We ran PET-MAD-S 1.6 (machine-learned potential) on CaGeN2 [R-3m] and found that its frequency of the lowest Γ-point optical mode (negative values denote imaginary frequencies) is 151.3 cm^-1.
When CaF2 [Fm-3m, No. 225] (at 8 GPa) is calculated with PBEsol, the frequency of the lowest Γ-point optical mode (negative values denote imaginary frequencies) is 307.2 cm^-1, the lattice thermal conductivity at 300 K, averaged over x, y and z is 18.82 W m-1 K-1 and the isotopically pure lattice thermal conductivity κ_pure at 300 K, averaged over x, y and z is 19.01 W m-1 K-1. In experiments on CaF2 (Fm-3m) at ambient pressure, the thermal conductivity is 10 W/(m K) (300 K).